Relaxed structures from a DFT study of the reaction N-H* + N-AlMe(OiPr)* → (N)2Al(OiPr)* + CH4 (later ligand exchange; following N-H* + AlMe2(OiPr) → N-AlMe(OiPr)* + CH4; the grafted Al is bonded to one N and two NH2 of the surface) on β-Si3N4(0001) with 6.0 NH2 and 6.0 NH per nm²

They can include metastable forms, forms that only their symmetry keeps from distorting, and reference structures, such as a clean host or a free molecule. Many lattices were held, and may come from another functional. Learned potentials proposed many of the starting structures, and made any amorphous part.

A slab (1 Al, 4 C, 54 H, 69 N, 1 O and 45 Si atoms), relaxed in r2SCAN+rVV10 with the first 60 atoms held:
174
Lattice="13.1581 0 0 -6.5791 11.3953 0 0 0 25" pbc="T T F"
H 10.907 0.976 6
H 6.859 1.361 6
H 1.971 1.461 6
H 4.328 4.775 6
H 0.28 5.159 6
H 8.55 5.26 6
H -2.251 8.573 6
H 6.859 8.958 6
H 1.971 9.058 6
H 4.546 1.866 6.36
H -0.657 2.727 6.36
H 9.269 3.005 6.359
H -2.033 5.664 6.36
H 5.922 6.525 6.36
H 2.689 6.803 6.359
H 4.546 9.463 6.36
H -0.657 10.323 6.36
H -3.89 10.602 6.359
N 8.772 0 7.197
Si 10.487 0.212 7.197
Si 7.731 1.379 7.197
Si 1.52 2.207 7.197
N -0.203 2.392 7.197
N 4.609 2.426 7.197
N 8.752 2.779 7.197
N 2.193 3.798 7.197
Si 3.908 4.011 7.197
Si 1.152 5.177 7.197
Si 8.099 6.006 7.197
N -1.97 6.225 7.197
N 6.376 6.191 7.197
N 2.173 6.577 7.197
N -4.386 7.597 7.197
Si -2.672 7.809 7.197
Si 7.731 8.975 7.197
Si 1.52 9.804 7.197
N -0.203 9.989 7.197
N 4.609 10.023 7.197
N -4.406 10.375 7.197
N 4.386 0 8.649
N 10.985 1.02 8.649
N 1.97 1.372 8.649
N 6.783 1.406 8.649
Si 5.059 1.591 8.649
Si -1.152 2.42 8.649
Si 9.251 3.586 8.649
N -2.193 3.799 8.649
N 4.406 4.818 8.649
N 0.203 5.205 8.649
N 8.549 5.171 8.649
Si -1.52 5.389 8.649
Si 5.427 6.218 8.649
Si 2.672 7.384 8.649
N 4.386 7.597 8.649
N -2.173 8.617 8.649
N 1.97 8.969 8.649
N 6.782 9.003 8.649
Si 5.059 9.188 8.649
Si -1.152 10.017 8.649
Si -3.908 11.183 8.649
N 8.774 0.002 10.125
Si 10.497 0.2 10.097
Si 7.743 1.393 10.099
Si 1.507 2.208 10.099
N -0.215 2.4 10.088
N 4.615 2.407 10.092
N 8.756 2.801 10.096
N 2.192 3.798 10.126
Si 3.914 3.997 10.103
Si 1.157 5.186 10.101
Si 8.085 6.01 10.102
N -1.962 6.216 10.094
N 6.361 6.194 10.098
N 2.184 6.586 10.092
N -4.389 7.603 10.139
Si -2.666 7.8 10.105
Si 7.729 8.99 10.106
Si 1.51 9.808 10.091
N -0.216 9.977 10.098
N 4.612 10.006 10.101
N -4.4 10.388 10.097
N 10.994 1.013 11.534
N 1.96 1.372 11.549
N 6.798 1.408 11.549
Si 5.08 1.566 11.542
Si -1.162 2.417 11.546
Si 2.681 7.394 11.542
N 1.974 8.971 11.536
Si 9.245 3.614 11.558
N -2.192 3.809 11.645
N 4.41 4.794 11.555
N 0.218 5.241 11.559
N 8.533 5.192 11.56
Si -1.505 5.397 11.56
Si 5.416 6.2 11.56
N -2.171 8.596 11.568
N 6.78 9.024 11.563
Si 5.05 9.208 11.594
Si -1.146 9.988 11.569
Si -3.907 11.196 11.556
N 4.39 7.595 11.655
N -2.183 11.372 11.652
N -0.134 2.448 12.911
N 4.567 2.414 12.917
N 8.747 2.743 12.938
N 6.42 6.23 12.941
N -2.033 6.257 12.944
N 2.192 6.53 12.942
N -4.414 10.332 12.948
Si 10.51 0.223 13.002
Si 7.727 1.376 13.011
Si 1.555 2.221 13.007
Si 3.916 3.982 13.022
Si 1.157 5.162 13.015
Si 8.106 6.012 13.031
Si -2.698 7.829 13.031
Si 7.706 8.977 13.01
Si 1.591 9.836 12.973
N -0.117 9.99 12.954
N 4.537 10.027 12.991
N 2.205 3.81 13.144
N 8.792 0.024 13.165
N 8.744 7.614 13.218
H 4.157 1.789 13.61
H 9.538 2.637 13.583
H -0.463 3.141 13.585
H -2.458 5.615 13.616
H 2.929 6.547 13.644
H -3.643 10.261 13.616
H -0.438 10.703 13.615
H 5.937 6.619 13.752
N 10.939 1.25 14.323
N 6.729 1.273 14.42
N 2.124 1.418 14.419
H 11.917 1.501 14.385
N 0.161 5.094 14.421
N 8.696 5.17 14.413
H 1.894 8.008 14.415
N -2.257 8.747 14.426
N 2.224 8.972 14.393
H 8.445 4.197 14.522
N 4.499 4.589 14.508
H 5.515 4.563 14.51
H -1.277 8.967 14.545
N 6.671 9.155 14.471
H 1.881 0.46 14.608
H 6.03 1.991 14.56
H -0.524 5.826 14.553
Al 4.399 9.118 14.629
H 6.721 10.14 14.731
H 4.255 5.537 14.79
H 10.592 0.956 15.223
O 4.543 7.408 15.156
H 7.081 8.634 15.244
H 1.902 9.435 15.24
H 7.242 1.091 15.274
H 2.219 1.981 15.252
H 0.648 4.871 15.279
H 8.688 5.669 15.29
H -2.677 8.436 15.291
H 6.891 6.531 16.022
H 3.319 10.947 16.148
C 4.158 10.249 16.268
H 5.806 5.214 16.489
C 4.897 7.202 16.527
H 5.015 10.849 16.598
C 6.076 6.251 16.696
H 3.335 5.763 16.888
H 5.217 8.16 16.962
H 3.874 9.63 17.129
H 2.863 7.443 17.222
C 3.678 6.718 17.299
H 6.45 6.306 17.723
H 3.911 6.572 18.359

A slab (1 Al, 4 C, 54 H, 69 N, 1 O and 45 Si atoms), relaxed in r2SCAN+rVV10 with the first 60 atoms held:
174
Lattice="13.1581 0 0 -6.5791 11.3953 0 0 0 25" pbc="T T F"
H 10.907 0.976 6
H 6.859 1.361 6
H 1.971 1.461 6
H 4.328 4.775 6
H 0.28 5.159 6
H 8.55 5.26 6
H -2.251 8.573 6
H 6.859 8.958 6
H 1.971 9.058 6
H 4.546 1.866 6.36
H -0.657 2.727 6.36
H 9.269 3.005 6.359
H -2.033 5.664 6.36
H 5.922 6.525 6.36
H 2.689 6.803 6.359
H 4.546 9.463 6.36
H -0.657 10.323 6.36
H -3.89 10.602 6.359
N 8.772 0 7.197
Si 10.487 0.212 7.197
Si 7.731 1.379 7.197
Si 1.52 2.207 7.197
N -0.203 2.392 7.197
N 4.609 2.426 7.197
N 8.752 2.779 7.197
N 2.193 3.798 7.197
Si 3.908 4.011 7.197
Si 1.152 5.177 7.197
Si 8.099 6.006 7.197
N -1.97 6.225 7.197
N 6.376 6.191 7.197
N 2.173 6.577 7.197
N -4.386 7.597 7.197
Si -2.672 7.809 7.197
Si 7.731 8.975 7.197
Si 1.52 9.804 7.197
N -0.203 9.989 7.197
N 4.609 10.023 7.197
N -4.406 10.375 7.197
N 4.386 0 8.649
N 10.985 1.02 8.649
N 1.97 1.372 8.649
N 6.783 1.406 8.649
Si 5.059 1.591 8.649
Si -1.152 2.42 8.649
Si 9.251 3.586 8.649
N -2.193 3.799 8.649
N 4.406 4.818 8.649
N 0.203 5.205 8.649
N 8.549 5.171 8.649
Si -1.52 5.389 8.649
Si 5.427 6.218 8.649
Si 2.672 7.384 8.649
N 4.386 7.597 8.649
N -2.173 8.617 8.649
N 1.97 8.969 8.649
N 6.782 9.003 8.649
Si 5.059 9.188 8.649
Si -1.152 10.017 8.649
Si -3.908 11.183 8.649
N 8.774 0.001 10.125
Si 10.498 0.199 10.097
Si 7.743 1.393 10.099
Si 1.507 2.208 10.099
N -0.215 2.4 10.087
N 4.615 2.407 10.092
N 8.756 2.801 10.096
N 2.192 3.798 10.126
Si 3.914 3.997 10.103
Si 1.157 5.186 10.101
Si 8.085 6.01 10.102
N -1.962 6.216 10.094
N 6.361 6.194 10.098
N 2.184 6.586 10.092
N -4.389 7.603 10.14
Si -2.666 7.8 10.105
Si 7.73 8.99 10.106
Si 1.51 9.808 10.091
N -0.216 9.977 10.098
N 4.612 10.006 10.101
N -4.399 10.388 10.096
N 10.995 1.012 11.534
N 1.961 1.372 11.549
N 6.799 1.408 11.549
Si 5.08 1.566 11.542
Si -1.162 2.417 11.545
Si 2.682 7.393 11.541
N 1.974 8.97 11.536
Si 9.245 3.614 11.557
N -2.192 3.809 11.645
N 4.41 4.794 11.556
N 0.218 5.242 11.559
N 8.533 5.192 11.56
Si -1.505 5.397 11.56
Si 5.416 6.199 11.56
N -2.171 8.596 11.568
N 6.78 9.026 11.563
Si 5.05 9.208 11.594
Si -1.146 9.987 11.569
Si -3.905 11.196 11.555
N 4.391 7.595 11.654
N -2.181 11.372 11.651
N -0.134 2.448 12.91
N 4.567 2.413 12.916
N 8.749 2.741 12.937
N 6.421 6.231 12.941
N -2.034 6.257 12.944
N 2.192 6.529 12.941
N -4.41 10.332 12.947
Si 10.511 0.223 13.003
Si 7.728 1.376 13.011
Si 1.555 2.22 13.007
Si 3.916 3.981 13.022
Si 1.157 5.161 13.015
Si 8.107 6.012 13.03
Si -2.699 7.829 13.031
Si 7.707 8.98 13.01
Si 1.592 9.835 12.973
N -0.116 9.99 12.954
N 4.537 10.026 12.99
N 2.205 3.81 13.145
N 8.792 0.023 13.166
N 8.743 7.615 13.22
H 4.157 1.788 13.61
H 9.54 2.635 13.582
H -0.462 3.142 13.585
H -2.459 5.615 13.616
H 2.932 6.544 13.641
H -3.639 10.26 13.614
H -0.437 10.703 13.615
H 5.938 6.623 13.751
N 10.942 1.247 14.325
N 6.73 1.272 14.42
N 2.123 1.416 14.418
H 11.919 1.501 14.384
N 0.161 5.095 14.421
N 8.7 5.166 14.409
H 1.895 8.004 14.41
N -2.256 8.747 14.426
N 2.227 8.968 14.391
H 8.449 4.192 14.511
N 4.504 4.588 14.507
H 5.519 4.563 14.499
H -1.276 8.967 14.544
N 6.673 9.169 14.47
H 1.883 0.456 14.604
H 6.031 1.991 14.562
H -0.524 5.826 14.553
Al 4.399 9.117 14.628
H 6.712 10.159 14.712
H 4.261 5.535 14.788
H 10.597 0.951 15.225
O 4.555 7.407 15.152
H 1.903 9.428 15.24
H 7.243 1.089 15.274
H 2.216 1.977 15.253
H 0.647 4.87 15.279
H 8.682 5.659 15.289
H -2.676 8.435 15.292
H 7.092 8.668 15.251
H 6.956 6.626 15.999
H 3.318 10.945 16.147
C 4.153 10.242 16.27
H 5.923 5.251 16.417
C 4.933 7.199 16.516
H 5.01 10.835 16.614
C 6.15 6.291 16.657
H 3.439 5.69 16.892
H 5.222 8.162 16.96
H 3.856 9.618 17.123
H 2.897 7.349 17.221
C 3.743 6.66 17.297
H 6.516 6.328 17.688
H 3.988 6.53 18.355

A slab (1 Al, 4 C, 54 H, 69 N, 1 O and 45 Si atoms), relaxed in r2SCAN+rVV10 with the first 60 atoms held:
174
Lattice="13.1581 0 0 -6.5791 11.3953 0 0 0 25" pbc="T T F"
H 10.907 0.976 6
H 6.859 1.361 6
H 1.971 1.461 6
H 4.328 4.775 6
H 0.28 5.159 6
H 8.55 5.26 6
H -2.251 8.573 6
H 6.859 8.958 6
H 1.971 9.058 6
H 4.546 1.866 6.36
H -0.657 2.727 6.36
H 9.269 3.005 6.359
H -2.033 5.664 6.36
H 5.922 6.525 6.36
H 2.689 6.803 6.359
H 4.546 9.463 6.36
H -0.657 10.323 6.36
H -3.89 10.602 6.359
N 8.772 0 7.197
Si 10.487 0.212 7.197
Si 7.731 1.379 7.197
Si 1.52 2.207 7.197
N -0.203 2.392 7.197
N 4.609 2.426 7.197
N 8.752 2.779 7.197
N 2.193 3.798 7.197
Si 3.908 4.011 7.197
Si 1.152 5.177 7.197
Si 8.099 6.006 7.197
N -1.97 6.225 7.197
N 6.376 6.191 7.197
N 2.173 6.577 7.197
N -4.386 7.597 7.197
Si -2.672 7.809 7.197
Si 7.731 8.975 7.197
Si 1.52 9.804 7.197
N -0.203 9.989 7.197
N 4.609 10.023 7.197
N -4.406 10.375 7.197
N 4.386 0 8.649
N 10.985 1.02 8.649
N 1.97 1.372 8.649
N 6.783 1.406 8.649
Si 5.059 1.591 8.649
Si -1.152 2.42 8.649
Si 9.251 3.586 8.649
N -2.193 3.799 8.649
N 4.406 4.818 8.649
N 0.203 5.205 8.649
N 8.549 5.171 8.649
Si -1.52 5.389 8.649
Si 5.427 6.218 8.649
Si 2.672 7.384 8.649
N 4.386 7.597 8.649
N -2.173 8.617 8.649
N 1.97 8.969 8.649
N 6.782 9.003 8.649
Si 5.059 9.188 8.649
Si -1.152 10.017 8.649
Si -3.908 11.183 8.649
Si 10.493 0.195 10.098
Si 7.739 1.384 10.092
Si 1.503 2.21 10.099
N -0.223 2.4 10.09
N 4.612 2.411 10.094
N 8.747 2.796 10.098
N 2.194 3.799 10.133
Si 3.915 4 10.103
Si 1.158 5.188 10.1
Si 8.088 6.007 10.104
N -1.962 6.215 10.096
N 6.364 6.188 10.094
N 2.188 6.58 10.086
N -4.38 7.597 10.139
Si -2.658 7.805 10.106
Si 7.741 8.986 10.103
Si 1.504 9.802 10.095
N -0.219 9.995 10.102
N 4.629 10.01 10.096
N -4.395 10.388 10.098
N 2.194 11.394 10.118
N 10.983 1.006 11.545
N 6.784 1.403 11.54
Si 5.067 1.581 11.55
Si -1.188 2.418 11.537
Si 2.679 7.396 11.541
N 1.967 8.963 11.525
N 1.943 1.378 11.554
Si 9.217 3.596 11.571
N 10.935 3.802 11.648
N 4.432 4.788 11.561
N 0.208 5.215 11.551
N 8.526 5.181 11.568
Si -1.512 5.381 11.554
Si 5.426 6.204 11.559
N 4.397 7.593 11.641
N -2.156 8.611 11.562
N 6.809 9.013 11.564
Si 5.085 9.183 11.561
Si -1.121 10.012 11.602
Si -3.91 11.203 11.554
N -2.192 11.392 11.661
N -0.191 2.45 12.907
N -2.01 6.249 12.945
N 6.435 6.238 12.944
N 2.198 6.492 12.907
N 4.592 10.046 12.945
N -4.402 10.33 12.939
Si 10.49 0.214 13.006
Si 7.729 1.295 12.976
Si 1.49 2.221 13.003
N 4.561 2.431 12.951
N 8.706 2.706 12.958
Si 3.898 4.013 13.019
Si 1.149 5.152 13.007
Si 8.128 6.024 13.03
Si -2.66 7.826 13.005
Si 7.731 8.97 13.033
Si 1.531 9.772 12.999
N -0.156 10.032 12.997
N 2.212 11.365 13.134
N 2.195 3.787 13.171
N -4.359 7.617 13.21
H 4.085 1.794 13.592
H 9.485 2.629 13.618
H -0.53 3.109 13.607
H -2.464 5.619 13.611
H 2.959 6.437 13.586
H 6.087 6.92 13.62
H 4.09 9.427 13.597
H -3.78 10.504 13.723
N 2.233 8.93 14.334
N 6.696 1.136 14.415
N 10.893 1.136 14.415
N 1.924 1.399 14.43
N 4.343 4.916 14.42
N 0.156 5.08 14.418
N 8.701 5.183 14.425
H 1.958 7.956 14.384
N 6.742 8.9 14.439
H 6.021 1.894 14.489
H 8.405 4.223 14.543
H 5.321 5.142 14.542
H -0.556 5.785 14.541
N -2.015 8.643 14.461
H 1.544 0.485 14.624
H 11.871 1.356 14.554
H 6.011 9.588 14.554
Al -0.872 10.609 14.646
H -1.157 8.159 14.726
H -2.663 8.534 15.239
H 1.906 9.389 15.184
H 10.482 0.763 15.263
H 7.273 1.122 15.255
H 2.026 1.947 15.27
H 3.921 4.605 15.285
H 0.645 4.881 15.281
H 8.643 5.701 15.292
H 7.2 8.666 15.309
H 4.071 1.078 15.628
C 4.224 0.002 15.716
H -3.349 10.94 15.697
O 0.241 10.059 15.91
H 0.269 7.456 16.47
H -1.979 11.233 16.737
H 1.684 8.201 17.225
C -0.053 9.493 17.158
C 0.594 8.116 17.282
H -1.146 9.358 17.274
H 6.517 0.002 18.18
H 0.336 7.643 18.234
H 1.505 10.568 18.181
C 0.423 10.422 18.268
H 0.207 10.013 19.26

A slab (1 Al, 4 C, 54 H, 69 N, 1 O and 45 Si atoms), relaxed in r2SCAN+rVV10 with the first 60 atoms held:
174
Lattice="13.1581 0 0 -6.5791 11.3953 0 0 0 25" pbc="T T F"
H 10.907 0.976 6
H 6.859 1.361 6
H 1.971 1.461 6
H 4.328 4.775 6
H 0.28 5.159 6
H 8.55 5.26 6
H -2.251 8.573 6
H 6.859 8.958 6
H 1.971 9.058 6
H 4.546 1.866 6.36
H -0.657 2.727 6.36
H 9.268 3.005 6.359
H -2.033 5.664 6.36
H 5.922 6.525 6.36
H 2.69 6.803 6.359
H 4.546 9.463 6.36
H -0.657 10.323 6.36
H -3.89 10.602 6.359
N 8.772 0 7.197
Si 10.487 0.212 7.197
Si 7.731 1.378 7.197
Si 1.52 2.207 7.197
N -0.203 2.392 7.197
N 4.609 2.426 7.197
N 8.752 2.779 7.197
N 2.193 3.798 7.197
Si 3.908 4.011 7.197
Si 1.152 5.177 7.197
Si 8.099 6.006 7.197
N -1.97 6.225 7.197
N 6.376 6.19 7.197
N 2.173 6.577 7.197
N -4.386 7.597 7.197
Si -2.672 7.809 7.197
Si 7.731 8.975 7.197
Si 1.52 9.804 7.197
N -0.203 9.989 7.197
N 4.609 10.023 7.197
N -4.406 10.375 7.197
N 4.386 0 8.649
N 10.985 1.02 8.649
N 1.97 1.372 8.649
N 6.782 1.406 8.649
Si 5.059 1.591 8.649
Si -1.152 2.42 8.649
Si 9.251 3.586 8.649
N -2.193 3.798 8.649
N 4.406 4.818 8.649
N 0.203 5.205 8.649
N 8.549 5.171 8.649
Si -1.52 5.39 8.649
Si 5.427 6.218 8.649
Si 2.672 7.384 8.649
N 4.386 7.597 8.649
N -2.173 8.617 8.649
N 1.97 8.969 8.649
N 6.782 9.003 8.649
Si 5.059 9.188 8.649
Si -1.152 10.017 8.649
Si -3.908 11.183 8.649
N 8.772 0.003 10.121
Si 10.495 0.202 10.095
Si 7.74 1.393 10.098
Si 1.508 2.207 10.101
N -0.214 2.399 10.088
N 4.61 2.405 10.091
N 8.757 2.798 10.095
N 2.193 3.798 10.127
Si 3.913 3.997 10.104
Si 1.159 5.187 10.103
Si 8.086 6.011 10.1
N -1.959 6.214 10.096
N 6.361 6.195 10.097
N 2.182 6.59 10.098
N -4.386 7.603 10.134
Si -2.664 7.798 10.104
Si 7.731 8.988 10.099
Si 1.51 9.81 10.093
N -0.217 9.98 10.099
N 4.61 10.008 10.1
N -4.403 10.389 10.099
N 10.992 1.017 11.531
N 6.789 1.411 11.544
Si 5.069 1.561 11.541
Si -1.157 2.414 11.549
N 1.974 8.981 11.545
N 6.776 9.01 11.546
N 1.959 1.375 11.555
Si 9.249 3.612 11.554
N -2.188 3.805 11.645
N 4.411 4.796 11.556
N 0.225 5.235 11.562
N 8.54 5.189 11.554
Si -1.497 5.391 11.56
Si 5.411 6.207 11.554
Si 2.672 7.399 11.554
N -2.165 8.591 11.566
Si 5.049 9.211 11.591
Si -1.149 9.988 11.569
Si -3.921 11.191 11.566
N 4.384 7.6 11.657
N -2.195 11.366 11.658
N -0.137 2.437 12.921
N 4.557 2.405 12.917
N 8.735 2.759 12.939
N -2.021 6.249 12.946
N 6.43 6.242 12.923
Si 10.504 0.228 12.996
Si 7.72 1.388 13.004
Si 1.556 2.228 13.014
Si 3.932 3.983 13.028
Si 1.16 5.169 13.025
Si 8.112 6.003 13.022
N 2.173 6.552 12.961
Si -2.685 7.82 13.026
Si 7.706 8.938 12.985
Si 1.586 9.853 12.978
N -0.123 9.993 12.956
N 4.554 10.039 12.991
N -4.446 10.321 12.959
N 8.786 0.041 13.139
N 2.217 3.818 13.162
N 8.764 7.596 13.189
H 4.131 1.781 13.602
H 9.523 2.646 13.586
H -0.473 3.125 13.597
H -2.435 5.61 13.625
H -3.674 10.248 13.626
H -0.448 10.704 13.617
H 2.886 6.618 13.69
H 5.941 6.554 13.758
N 10.88 1.251 14.34
N 6.727 1.276 14.416
N 2.127 1.414 14.421
N 0.144 5.068 14.416
N 8.651 5.182 14.438
N -2.258 8.74 14.424
N 6.654 8.981 14.441
N 2.228 9.081 14.441
H 11.859 1.467 14.477
H 6.01 1.977 14.548
H 5.592 4.455 14.495
N 4.583 4.581 14.495
H 1.911 8.121 14.549
H -1.282 8.969 14.55
H 1.839 0.467 14.607
H 8.406 4.208 14.552
H -0.531 5.806 14.561
Al 4.479 9.114 14.624
H 4.42 5.557 14.738
H 6.792 9.891 14.881
O 4.326 7.394 15.14
H 6.986 8.296 15.118
H 10.47 0.936 15.208
H 1.906 9.609 15.25
H 7.243 1.117 15.272
H 2.208 1.974 15.258
H 0.627 4.828 15.271
H 8.601 5.699 15.305
H -2.682 8.425 15.287
H 1.867 6.654 16.062
H 5.352 11.069 16.143
H 2.941 5.244 16.196
C 4.67 10.222 16.282
C 3.935 7.16 16.499
C 2.724 6.237 16.6
H 3.748 10.647 16.704
H 5.433 5.646 16.858
H 3.642 8.114 16.96
H 5.109 9.621 17.089
H 5.963 7.302 17.236
C 5.119 6.606 17.28
H 2.432 6.126 17.649
H 4.863 6.452 18.333

A slab (1 Al, 4 C, 54 H, 69 N, 1 O and 45 Si atoms), relaxed in r2SCAN+rVV10 with the first 60 atoms held:
174
Lattice="13.1581 0 0 -6.5791 11.3953 0 0 0 25" pbc="T T F"
H 10.907 0.976 6
H 6.859 1.361 6
H 1.971 1.461 6
H 4.328 4.775 6
H 0.28 5.159 6
H 8.55 5.26 6
H -2.251 8.573 6
H 6.859 8.958 6
H 1.971 9.058 6
H 4.546 1.866 6.36
H -0.657 2.727 6.36
H 9.268 3.005 6.359
H -2.033 5.664 6.36
H 5.922 6.525 6.36
H 2.69 6.803 6.359
H 4.546 9.463 6.36
H -0.657 10.323 6.36
H -3.89 10.602 6.359
N 8.772 0 7.197
Si 10.487 0.212 7.197
Si 7.731 1.378 7.197
Si 1.52 2.207 7.197
N -0.203 2.392 7.197
N 4.609 2.426 7.197
N 8.752 2.779 7.197
N 2.193 3.798 7.197
Si 3.908 4.011 7.197
Si 1.152 5.177 7.197
Si 8.099 6.006 7.197
N -1.97 6.225 7.197
N 6.376 6.19 7.197
N 2.173 6.577 7.197
N -4.386 7.597 7.197
Si -2.672 7.809 7.197
Si 7.731 8.975 7.197
Si 1.52 9.804 7.197
N -0.203 9.989 7.197
N 4.609 10.023 7.197
N -4.406 10.375 7.197
N 4.386 0 8.649
N 10.985 1.02 8.649
N 1.97 1.372 8.649
N 6.782 1.406 8.649
Si 5.059 1.591 8.649
Si -1.152 2.42 8.649
Si 9.251 3.586 8.649
N -2.193 3.798 8.649
N 4.406 4.818 8.649
N 0.203 5.205 8.649
N 8.549 5.171 8.649
Si -1.52 5.39 8.649
Si 5.427 6.218 8.649
Si 2.672 7.384 8.649
N 4.386 7.597 8.649
N -2.173 8.617 8.649
N 1.97 8.969 8.649
N 6.782 9.003 8.649
Si 5.059 9.188 8.649
Si -1.152 10.017 8.649
Si -3.908 11.183 8.649
Si 10.489 0.201 10.099
Si 7.741 1.387 10.099
Si 1.503 2.209 10.098
N -0.218 2.394 10.091
N 4.613 2.416 10.092
N 8.758 2.793 10.094
N 2.192 3.8 10.129
Si 3.906 3.998 10.081
Si 1.159 5.199 10.102
Si 8.087 6.01 10.099
N -1.967 6.212 10.091
N 6.359 6.197 10.096
N 2.192 6.592 10.129
N -4.388 7.599 10.131
Si -2.665 7.799 10.1
Si 7.733 8.988 10.101
Si 1.51 9.792 10.115
N -0.217 9.986 10.093
N 4.615 10.01 10.093
N -4.404 10.389 10.092
N 2.19 11.39 10.127
N 10.987 1.015 11.542
N 1.959 1.378 11.549
N 6.79 1.439 11.548
Si 5.079 1.574 11.54
N 4.413 4.81 11.539
N 0.212 5.208 11.544
Si -1.505 5.386 11.55
Si 5.406 6.235 11.543
Si -3.909 11.199 11.547
Si -1.164 2.413 11.551
Si 9.243 3.604 11.555
N 10.961 3.802 11.644
N 8.517 5.176 11.556
N -2.172 8.603 11.551
N 1.949 8.971 11.577
N 6.785 9.012 11.554
Si 5.059 9.191 11.56
Si -1.155 10.002 11.555
N -2.192 11.392 11.635
Si 2.632 7.38 11.654
N 4.371 7.602 11.673
N -0.168 2.403 12.935
N 4.551 2.431 12.931
N 8.736 2.756 12.948
Si 3.844 3.971 12.911
N -2.045 6.252 12.923
N -0.158 10.028 12.934
N 4.567 10.073 12.937
N -4.4 10.334 12.934
Si 10.471 0.249 13.006
Si 7.721 1.38 13.009
Si 1.516 2.197 13.01
Si 1.128 5.183 13.023
Si 8.12 6.015 13.016
N 6.399 6.218 12.96
Si -2.69 7.832 13.011
Si 7.724 8.981 13.011
Si 1.542 9.828 13.04
N 8.77 0.037 13.131
N 2.152 6.547 13.091
N 2.183 3.799 13.16
N 8.758 7.606 13.17
H 4.071 1.796 13.575
H 9.511 2.672 13.611
H -0.461 3.133 13.599
H -2.489 5.618 13.59
H 6.135 7.01 13.56
H 4.102 9.454 13.606
H -3.634 10.266 13.608
H -0.51 10.694 13.623
H 5.536 5.134 14.023
N 0.046 4.93 14.344
N 10.891 1.159 14.413
N 6.723 1.278 14.415
N 2.115 1.396 14.421
N 4.612 4.745 14.371
N 8.661 5.192 14.426
H -0.679 5.636 14.39
N -2.259 8.75 14.407
N 6.724 8.902 14.407
N 2.108 9.065 14.437
H 1.822 0.435 14.55
H -1.273 8.941 14.538
H 6.015 9.611 14.534
H 11.864 1.391 14.553
H 6.001 1.965 14.561
H 8.423 4.219 14.556
H 4.122 5.568 14.776
Al 2.358 7.316 14.836
H 4.759 4.065 15.112
H 0.56 4.978 15.222
H 2.303 9.742 15.165
H 10.453 0.845 15.269
H 7.19 1.017 15.272
H 1.979 1.931 15.27
H 8.645 5.72 15.288
H -2.675 8.419 15.268
H 7.187 8.666 15.274
H 5.07 7.329 15.373
C 4.096 7.173 15.846
H -0.683 7.047 15.873
O 1.338 6.702 16.127
H 3.927 8.071 16.463
H 0.349 9.201 16.467
H 4.182 6.362 16.58
C 0.093 7.06 16.662
C 0.124 8.469 17.247
H -0.351 5.036 17.296
C -0.302 6.041 17.723
H -0.837 8.729 17.704
H 0.901 8.531 18.016
H -1.281 6.276 18.154
H 0.442 6.037 18.525
